Simulation summary

Within DFT-PBEsol, As2S2Se (Pnnm) is found to have a Hill shear modulus of 32.17 GPa, an isotropic Young's modulus in the Voigt–Reuss–Hill (VRH) scheme of 71.01 GPa, a highest Γ-point phonon frequency of the simulation cell of 275.5 cm⁻¹, a ν_VRH of 0.104, a longitudinal sound speed in the polycrystalline material of 4.044 km s⁻¹ and a S-wave velocity of the polycrystalline material of 2.689 km s⁻¹.
Within BEEF-vdW, AuCd2Zn3 (R-3m) (+1% biaxial strain in the (0001) plane) is found to have a density of states within about 0.2 eV of the Fermi energy of 0.253 states/eV per atom.